r2SCAN meta-GGA run on InGaZnO₄ (amorphous, low density, 4.75 g/cm³), Ga atom (bonded to 5 O; 3.46 Å from the defect) at an O vacancy holding one H (charge -1; as H on metal; the missing O was bonded to 1 Ga and 3 Zn; nearest metals Ga at 1.7 Å, Zn at 1.8 Å, Zn at 2.1 Å, Ga at 3.7 Å and In at 3.7 Å) (remark: not checked against measurements; a learned potential made the glass; it may ionize in a larger cell; metals trap two of the electrons, and in HSE06 such forms are almost never as stable as charge +1; without the cell's charged background, about 0.2 eV higher per unit of positive charge; with the core hole its sign may differ) finished: initial-state Ga 1s core-level shift (CLS) from the mean Ga binding energy in the defect-free film = -0.36 eV, initial-state Ga 1s core-level binding energy shift relative to the same atom in the defect-free structure = 0.11 eV